Calculations on AlH2Cp adsorbed on Al/Rh-terminated RhAl(110) with detailed balance with unit sticking on RPBE//rev-vdW-DF2 (remark: the same calculation in rev-vdW-DF2 missed its lab check on binding energies; some starts fell apart, so it may be short-lived) yield a log10 of the desorption rate constant in s⁻¹ at 200 °C of 0.4, a log10 of the desorption rate constant in s⁻¹ at 300 °C of 3.6 and a log10 of the desorption rate constant in s⁻¹ at 400 °C of 5.9.
Calculations on CH3NH2 adsorbed on W(110) with detailed balance with unit sticking on r2SCAN+rVV10//rev-vdW-DF2 (remark: the same calculation in rev-vdW-DF2 missed its lab check on binding energies) yield a log10 of the desorption rate constant in s⁻¹ at 200 °C of 1.2, a log10 of the desorption rate constant in s⁻¹ at 300 °C of 3.8 and a log10 of the desorption rate constant in s⁻¹ at 400 °C of 5.6.
Calculations on Ti(N(CH3)2)3Cp adsorbed on Si/Ti-terminated C54-TiSi2(131) (axes a < b < c) with detailed balance with unit sticking on r2SCAN+rVV10//rev-vdW-DF2 (remark: the same calculation in rev-vdW-DF2 missed its lab check on binding energies; some starts fell apart, so it may be short-lived) yield a log10 of the desorption rate constant in s⁻¹ at 200 °C of -2.1, a log10 of the desorption rate constant in s⁻¹ at 300 °C of 1.7 and a log10 of the desorption rate constant in s⁻¹ at 400 °C of 4.3.
Calculations on Ni(CO)₄ adsorbed on the Al/Ni termination of NiAl(110) with detailed balance with unit sticking on rev-vdW-DF2 (remark: this method missed its lab check on binding energies) yield a log10 of the desorption rate constant in s⁻¹ at 200 °C of 11.7, a log10 of the desorption rate constant in s⁻¹ at 300 °C of 12.6 and a log10 of the desorption rate constant in s⁻¹ at 400 °C of 13.2.
Calculations on surface-bound SiF₃N(CH₃)₂ on silicon-terminated CoSi₂(111) with detailed balance with unit sticking on optB88-vdW//rev-vdW-DF2 (remark: the same calculation in rev-vdW-DF2 missed its lab check on binding energies) yield a log10 of the desorption rate constant in s⁻¹ at 200 °C of 11.4, a log10 of the desorption rate constant in s⁻¹ at 300 °C of 12.3 and a log10 of the desorption rate constant in s⁻¹ at 400 °C of 13.0.
With detailed balance with unit sticking on optB88-vdW//rev-vdW-DF2, we obtain for C₂H₆ on Pt(111) (remark: the same calculation in rev-vdW-DF2 missed its lab check on binding energies) a log10 of the desorption rate constant in s⁻¹ at 200 °C of 10.6, a log10 of the desorption rate constant in s⁻¹ at 300 °C of 11.1 and a log10 of the desorption rate constant in s⁻¹ at 400 °C of 11.5.
Calculations on Hdmap adsorbed on Ni-terminated δ-Ni2Si(100) (axes b < a < c) (Hdmap: 1-dimethylamino-2-propanol) with detailed balance with unit sticking on rev-vdW-DF2 (remark: this method missed its lab check on binding energies) yield a log10 of the desorption rate constant in s⁻¹ at 200 °C of 0.7, a log10 of the desorption rate constant in s⁻¹ at 300 °C of 3.8 and a log10 of the desorption rate constant in s⁻¹ at 400 °C of 6.0.
With detailed balance with unit sticking on r2SCAN+rVV10//rev-vdW-DF2, we obtain for AlCpI2 adsorbed on Al-terminated Al3Ta(110) (remark: the same calculation in rev-vdW-DF2 missed its lab check on binding energies) a log10 of the desorption rate constant in s⁻¹ at 200 °C of -8.8, a log10 of the desorption rate constant in s⁻¹ at 300 °C of -4.2 and a log10 of the desorption rate constant in s⁻¹ at 400 °C of -1.0.
With detailed balance with unit sticking on optB88-vdW//rev-vdW-DF2, we obtain for cod adsorbed on Rh(111) (cod: 1,5-cyclooctadiene) (remark: the same calculation in rev-vdW-DF2 missed its lab check on binding energies) a log10 of the desorption rate constant in s⁻¹ at 200 °C of -2.3, a log10 of the desorption rate constant in s⁻¹ at 300 °C of 1.3 and a log10 of the desorption rate constant in s⁻¹ at 400 °C of 3.9.
Calculations on SiI3N(CH3)2 adsorbed on Si-terminated tetragonal MoSi2(112) with detailed balance with unit sticking on rev-vdW-DF2 (remark: this method missed its lab check on binding energies) yield a log10 of the desorption rate constant in s⁻¹ at 200 °C of 7.4, a log10 of the desorption rate constant in s⁻¹ at 300 °C of 9.4 and a log10 of the desorption rate constant in s⁻¹ at 400 °C of 10.8.
Calculations on adsorbed cyclo-CH₂CH₂CH₂CH₂CH₂CH₂CHCH on the (211) surface of iridium with detailed balance with unit sticking on RPBE//rev-vdW-DF2 (remark: the same calculation in rev-vdW-DF2 missed its lab check on binding energies) yield a log10 of the desorption rate constant in s⁻¹ at 200 °C of 6.4, a log10 of the desorption rate constant in s⁻¹ at 300 °C of 8.4 and a log10 of the desorption rate constant in s⁻¹ at 400 °C of 9.8.
Calculations on CH₃NCCH₂ adsorbed on the Al/Sc termination of Al₃Sc(111) with detailed balance with unit sticking on r2SCAN+rVV10//rev-vdW-DF2 (remark: the same calculation in rev-vdW-DF2 missed its lab check on binding energies) yield a log10 of the desorption rate constant in s⁻¹ at 200 °C of -9.6, a log10 of the desorption rate constant in s⁻¹ at 300 °C of -4.7 and a log10 of the desorption rate constant in s⁻¹ at 400 °C of -1.3.